According to r²SCAN, substitutional In on the Si site at the NiSi(010)/Si(001) interface (at a coverage of 1.69 × 10¹⁴ atoms cm⁻²) (remark: an idealized interface; this method failed its lab check) has a segregation energy (from the interior of Si) of -1.09 eV, a segregation energy (from the interior of NiSi) of -0.56 eV, a partition energy (inside NiSi less inside Si) of -0.52 eV and a shift of the electron barrier (doped less clean) of 0.06 eV. According to r²SCAN, C incorporated on the N sublattice at the In0.25Ga0.75N-on-GaN(0001) interface (at a coverage of 2.85 × 10¹⁴ atoms cm⁻²) has a segregation energy (from the interior of GaN) of -0.20 eV, a segregation energy (from the interior of In0.25Ga0.75N) of 0.00 eV and a partition energy (inside In0.25Ga0.75N less inside GaN) of -0.21 eV. According to r²SCAN, N_Si substitutional defect at the C54 TiSi2(010)/Si(001) interface (at a coverage of 0.67 × 10¹⁴ atoms cm⁻²) (remark: another sort of site lies lower; a nearly equal site gives another shift; the contact is strongly strained; an idealized interface; this method failed its lab check) has a segregation energy (from the interior of Si) of -2.06 eV and a segregation energy (from the interior of C54-TiSi2) of -2.39 eV. According to r²SCAN, Bi incorporated on the As sublattice at the In0.25Ga0.75As-on-GaAs(001) interface (at a coverage of 1.56 × 10¹⁴ atoms cm⁻²) has a segregation energy (from the interior of GaAs) of -0.01 eV, a segregation energy (from the interior of In0.25Ga0.75As) of -0.03 eV, a partition energy (inside In0.25Ga0.75As less inside GaAs) of 0.02 eV and a shift of the band offsets (In0.25Ga0.75As less GaAs) of 0.00 eV. According to r²SCAN, Al_Ge or Al_Si at the interface between Si and the Si0.75Ge0.25(001) substrate (at a coverage of 0.83 × 10¹⁴ atoms cm⁻²) (remark: the alloy is an ordered stand-in) has a segregation energy (from the interior of Si0.75Ge0.25) of 0.03 eV and a segregation energy (from the interior of Si) of -0.12 eV. According to HSE, SiO2 on Si0.5Ge0.5(001) with H incorporated interstitially at the interface (at a coverage of 1.62 × 10¹⁴ atoms cm⁻²) (remark: another sort of site lies lower; a nearly equal site gives another shift; an idealized interface; this method failed its lab check) has a segregation energy (from the interior of Si0.5Ge0.5) of -0.36 eV and a potential step from the dopant (rise of SiO2's bands against Si0.5Ge0.5's) of -0.13 eV. At the r²SCAN level, O as an interstitial at the interface of WSi2(110) on Si(001) (0.56×10¹⁴ per cm²) (remark: another sort of site lies lower; an idealized interface; this method failed its lab check) shows a segregation energy (from the interior of Si) of -0.77 eV, a segregation energy (from the interior of WSi2) of -4.61 eV and a shift of the electron barrier (doped less clean) of 0.01 eV. According to r²SCAN, SiO2 on Si0.75Ge0.25(001) with H incorporated interstitially at the interface (at a coverage of 1.66 × 10¹⁴ atoms cm⁻²) (remark: another sort of site lies lower; an idealized interface; this method failed its lab check) has a segregation energy (from the interior of Si0.75Ge0.25) of -0.42 eV and a potential step from the dopant (rise of SiO2's bands against Si0.75Ge0.25's) of 0.00 eV.